Formula, Space group, System, Theory, Remark, Result
cubic Ni, "Fm-3m, cubic", "step edge parallel to [011] between (100) terraces, unreconstructed, one layer high, from the vicinal (11 -1 1) surface with terraces 13.5 Å wide", DFT-PBEsol, the same calculation in r2SCAN+rVV10 missed its lab check, step formation energy per period 210 meV; step formation energy per length 85.7 meV/Å
cubic Pt, "Fm-3m, cubic", "A-type step on the (111) surface, unreconstructed, one layer high, from the vicinal (112) surface with terraces 6.4 Å wide", RPBE on rescaled PBEsol geometries, the same calculation in r2SCAN+rVV10 missed its lab check, step formation energy per period 287 meV; step formation energy per length 101.8 meV/Å
cubic Rh, "Fm-3m, cubic", "step edge parallel to [001] between (110) terraces, unreconstructed, one layer high, from the vicinal (650) surface with terraces 14.7 Å wide", LDA on rescaled PBEsol geometries, the same calculation in r2SCAN+rVV10 missed its lab check; not converged with the slab's thickness or the k-mesh, step formation energy per period 301 meV; step formation energy per length 80.2 meV/Å
TiN, Fm-3m, "A step (close-packed, with a square microfacet) on the Ti-ended (111) surface, unreconstructed, one layer high, from the vicinal (112) surface with terraces 6.9 Å wide, lowest-energy edge termination in PBEsol at midway chemical potentials, whose least coordinated atom is N with 3 neighbours, with 1.3 more N atoms per period than the crystal and its terraces would have", RPBE on rescaled PBEsol geometries, "the same calculation in r2SCAN+rVV10 missed its lab check; a single point with large forces left, so relaxing it would change the energy; the unreconstructed terrace may be unstable against steps", "step formation energy per period (chemical potentials midway between the pure elements' limits) -752 meV; step formation energy per length (chemical potentials midway between the pure elements' limits) -248.4 meV/Å; step formation energy per period (Ti-rich, at pure Ti's chemical potential) 1294 meV; step formation energy per period (N-rich, at pure N's chemical potential) -2798 meV"
WSi₂, -, "step edge parallel to [1-11] between (110) terraces, C11b structure, unreconstructed, one layer high, from the vicinal (4 3 -1) surface with terraces 13.7 Å wide, third lowest-energy edge termination in PBEsol at midway chemical potentials, whose least coordinated atom is W with 5 neighbours, with 1 fewer Si atom per period than the crystal and its terraces would have", DFT-PBEsol, the same calculation in r2SCAN+rVV10 missed its lab check, "step formation energy per period (chemical potentials midway between the pure elements' limits) 1938 meV; step formation energy per length (chemical potentials midway between the pure elements' limits) 429.0 meV/Å; step formation energy per period (W-rich, at pure W's chemical potential) 1603 meV; step formation energy per period (Si-rich, at pure Si's chemical potential) 2274 meV"